Simulation summary

## ZrNi7 [P-6m2]
r2SCAN meta-GGA results
mean density of states in a window of roughly ±0.2 eV centred on EF: 1.326 states/eV per atom
near-EF spin polarization: -71.50 %
G_VRH: 57.91 GPa
E_VRH: 158.0 GPa
elastic tensor component C11: 269.4 GPa
elastic tensor component C12: 163.3 GPa